Calculated properties

Task: estimate the r2SCAN+D3(BJ)-ATM result for the (10-10) surface of Ca3Mg3In2Ga in P-62m (20.6 Å film).
Answer: computed E_gap 0.00 eV